We ran PBEsol on SnPbSSe (P2/m, monoclinic) and found that its volume per atom is 26 Å^3/atom. We ran PET-OMAD-S (machine-learned potential) on Ti<sub>2</sub>VMo<sub>2</sub> (R-3m, rhombohedral) (under 6 GPa pressure) and found that its volume per atom is 14 Å^3/atom.